First-principles data

Q: What does r²SCAN give for interstitial nitrogen (Nᵢ) in Zr₆O in P-31m, #162?
A: The binding energy of one added N atom is 4.17 eV, the volume that one added N atom takes up is 2.0 Å³ and the change of the cell's net moment with one N atom added is 0.00 μB.